Computed values

Within ωB97M-V/SMD//B3LYP-D4, H$_2$O$_2$ + Sc(OH)$_2$(OScF(OH)(H$_2$O))(H$_2$O) = ScF(OH)(OOH)(H$_2$O) + Sc(OH)$_3$(H$_2$O) (aqueous, left to right) (1 M in pure H2O, no dissociation, no explicit solvent waters) (remark: checked against only a few measurements) is found to have a Gibbs energy of reaction at 25 °C of 21.3 kJ/mol and an electronic energy of reaction of 31.3 kJ/mol.
a free-standing (-111) film of 6 cation layers cut from monoclinic (P21/c) ZrO2 (bare, doped with 1 La for Zr and 1 F for O per 44 Å² cell, dopants in the outermost cation layer) was studied in LDA on r2SCAN+rVV10 geometries (remark: the same calculation in r2SCAN+rVV10 missed its lab check), where its segregation energy from the film's middle (negative if favorable) equals -2.266 eV per La.
Within TASK on r2SCAN geometries, cubic SrTiO$_3$ (Pm-3m) doped with Zr on 12.5% of the Ti sites (2.1×10²¹ cm⁻³) (periodic neutral impurities, r2SCAN lattice of the undoped host, spin-orbit coupling neglected) (remark: not checked against measurements; forms that distort the whole host were lower) is found to have a band velocity relative to the undoped band's (corrected for the array's band folding, conduction band, at the level that one electron per dopant would reach) of 0.98, a spectral weight kept by the unfolded band (conduction band, at the level that one electron per dopant would reach) of 95 %, a share of the band on Zr (conduction band, at the level that one electron per dopant would reach) of 4.1 % and a share of the band on the replaced atom before doping (conduction band, at the level that one electron per dopant would reach) of 12 %.
The reaction Cu* + SMe2(g) → Cu(SMe2)* at a top Cu atom (originally bonded to 3 Cl) on CuCl (110) surface (1.60 nm² slab cell) was studied in RPBE//r2SCAN+rVV10 (remark: not checked against measurements; the whole slab distorted, so it may not be the real surface), where its reaction energy of the ligand's uptake equals -0.28 eV.
the reaction SiO* → O* + Si* on Si-terminated Mo3Si(110) precovered with 17.7 Si per nm² (slab cell with a surface area of 1.35 nm²) was studied in r2SCAN+rVV10//rev-vdW-DF2 (remark: the same calculation in rev-vdW-DF2 missed its lab check on clean surfaces' barriers; the barrier may be too high, as the path starts above the reactants' lowest state; the search may have missed a lower arrangement of the layer), where its energy of the transition state relative to the gas-phase reactant equals -2.18 eV and its energy of the transition state less that on the clean surface, both relative to the gas equals 0.09 eV.
The removal of one surface atom as GaF3(g) on hydroxylated (010) face of beta-Ga$_2$O$_3$, bearing 5.8 terminal and 5.8 bridging OH per square nanometer, onto which 2.9 HF per square nanometer have been adsorbed (1.37 nm² slab cell) was studied in r2SCAN+rVV10 (remark: not checked against measurements; an upper bound; the starting surface has a lower form), where its removal energy (at the easiest site found, with any ligands taken from the surface) equals 5.68 eV.
Within RPBE//r2SCAN+rVV10, the ligand transfer F* + SiCl4 → Cl* + SiFCl3, which hands Cl to a top In atom (originally bonded to 6 F; already with 1 Cl in place of as many F) on InF3(01-12) (1.17 nm² cell) (remark: not checked against measurements; other bonds change too) is found to have a reaction energy (from the separated reactants to the adsorbed products, before desorption) of 0.26 eV.
Within r2SCAN+rVV10, ZrO$_2$ (polar orthorhombic Pca2₁) doped with Nd on 6.25% of the cation sublattice and charge-balanced by vacancies on 1.56% of O sites ((001) film, biaxial strain ε = 0%, one Zr$_{30}$Nd$_2$O$_{63}$ quasirandom cell, lowest-lying unconstrained +P to −P path found, 32 f.u.) (remark: not checked against measurements) is found to have a switching barrier of 25.0 meV per formula unit.
CH2CNCH2 adsorbed on Al/Cu-terminated η2-CuAl(001) (axes b < c < a) was studied in rev-vdW-DF2, where its net Bader charge on the adsorbate equals -1.91 e, its work function change on adsorption (one adsorbate per 1.23 nm²) equals 0.04 eV and its highest harmonic wavenumber of the adsorbate equals 3046 cm-1.
the elementary step Ti(CH$_3$)Cl$_3$(ads) + Al(ads) → Ti(CH$_3$)Cl$_2$(ads) + AlCl(ads) on the Al-terminated (110) surface of Al$_3$Ti was studied in optB88-vdW//rev-vdW-DF2 (remark: the same calculation in rev-vdW-DF2 missed its lab check), where its activation barrier from the separately adsorbed reactants equals 0.73 eV.
Within r2SCAN+rVV10, Si0.5Ge0.5(100), with OH on each dimer's Si and H on its Ge, on alternate sides of the row (remark: one random arrangement of the alloy; a thin slab's edges, which may be those of its other face) is found to have a valence band maximum relative to the vacuum level of -4.68 eV.
A complex of N at an interstitial site and a Ti dopant on a Si site in 4H-carborundum (4H polytype, charge +2, spin 1/2, on the quasi-cubic site of Si, about Cs symmetry, nucleus: C with 4 Si at 1.84 to 1.89 Å, 3.76 Å from the atom with the most spin, mean of 2 alike) was studied in HSE, where its principal ¹³C hyperfine value (smallest in size) equals 7.17 MHz, its principal ¹³C hyperfine value (middle in size) equals 7.21 MHz, its principal ¹³C hyperfine value (largest in size) equals 14.2 MHz and its core-polarization part of the isotropic ¹³C hyperfine coupling equals -2.10 MHz.
the reaction Sc(Me-amd)Cp2* → Sc(CH3NC(CH3)NCH2)Cp2* + H* on Al/Sc-terminated Al3Sc(111) precovered with 2.5 CH3CH(CH2)CH3 per nm² (2.03 nm² cell, Me-amd: N,N'-dimethylacetamidinate) was studied in harmonic transition-state theory on RPBE//rev-vdW-DF2 (remark: any barrier to entering the layer is left out; may be too fast, as any rise to the separated fragments isn't counted), where its log10 of the reaction probability per collision from the gas (300 °C, if the layer doesn't block it) equals -24.9.
the gas-phase ligand exchange Nb((CH3)3CN)(N(CH3)2)3 + BCl3 → Nb((CH3)3CN)(N(CH3)2)2Cl + BCl2N(CH3)2 was studied in transition-state theory with Eckart tunneling on PW6B95-D3(BJ)//ωB97X-D3(BJ) (remark: not checked against measurements; in ωB97M-V at 300 °C it's limited by collisions, so only an upper bound; overstated, as the saddle lies below the reactants), where its log10 of the rate constant in cm³ molecule⁻¹ s⁻¹ (100 °C, high-pressure limit) equals -9.6, its log10 of the rate constant in cm³ molecule⁻¹ s⁻¹ (200 °C, high-pressure limit) equals -9.6, its log10 of the rate constant in cm³ molecule⁻¹ s⁻¹ (300 °C, high-pressure limit) equals -9.5 and its log10 of the rate constant in cm³ molecule⁻¹ s⁻¹ (400 °C, high-pressure limit) equals -9.5.
A Ga atom (bonded to 4 O; to 5 O without the defect; 2.37 Å from the defect) at an O vacancy holding one H (charge +1; as H on metal; the missing O was bonded to 3 Ga; nearest metals Ga at 1.9 Å, Ga at 2.4 Å, Ga at 2.8 Å, Zn at 2.9 Å and Zn at 3.4 Å) in gallium zinc oxide (amorphous, 1 Ga per 1 Zn) was studied in r²SCAN (remark: such values missed their lab check; a learned potential made the glass), where its quadrupole coupling C_Q of ⁷¹Ga equals 40.9 MHz and its field-gradient asymmetry η equals 0.40.
A complex of a N dopant on an O site and a F dopant on an O site in theta-aluminium oxide (charge +1, spin 1/2, on the O site with 3 Al at a mean 1.83 Å and the O site with 3 Al at a mean 1.79 Å, about C1 symmetry, nucleus: O with 3 Al at 1.76 to 1.89 Å, 2.72 Å from the atom with the most spin) was studied in DD-PBE0 on HSE06 geometries, where its isotropic ¹⁷O hyperfine coupling a equals -2.52 MHz, its axial ¹⁷O hyperfine coupling b (A∥ = a + 2b) equals -2.58 MHz, its quadrupole coupling eQVzz/h of ¹⁷O equals 3.34 MHz and its net spin on the atom (in its Voronoi cell) equals 0.012 electrons.